Calculated properties

At the r²SCAN on HSE06 geometries level, a boron substitutional neighboring a tin substitutional in diamond (carbon) (charge 0, spin 1/2, about C3v symmetry, nucleus: C with 4 C at 1.51 to 1.56 Å, 4.37 Å from the atom with the most spin, mean of 3 alike) (remark: in a test radical the isotropic part was over 25% off the all-electron value) shows an isotropic HFCC for ¹³C of 4.41 MHz and a ¹³C anisotropic hyperfine parameter b (A∥ = a + 2b) of 1.71 MHz.

At the r²SCAN on HSE06 geometries level, a silicon antisite on the carbon site in 3C-silicon carbide (space group F4̄3m) (3C polytype, charge +1, spin 1/2, about Cs symmetry, nucleus: C with 4 Si at 1.85 to 1.91 Å, 3.15 Å from the atom with the most spin, mean of 2 alike) (remark: in a test radical the isotropic part was over 25% off the all-electron value) shows an isotropic HFCC for ¹³C of 15.7 MHz and a ¹³C anisotropic hyperfine parameter b (A∥ = a + 2b) of 7.45 MHz.